First-principles data

r2SCAN predicts that the Σ19 (331)[1-10] symmetric tilt grain boundary in fluorite NiSi2 has a radius of the largest interstitial hole, to the nearest nucleus of 2.45 Å. r2SCAN gives the Σ83 (735)[11-2] symmetric tilt grain boundary in fluorite CoSi2 (remark: may include another fault beside the boundary; a lower structure may exist; may depend on the cell's size) a radius of the largest interstitial hole, to the nearest nucleus of 2.34 Å. r2SCAN predicts that the (132) twin boundary in C54 TiSi2 (with a the shortest axis and c the longest) has a radius of the largest interstitial hole, to the nearest nucleus of 1.94 Å. r2SCAN gives the (212) twin boundary in rutile SnO2 a radius of the largest interstitial hole, to the nearest nucleus of 2.21 Å.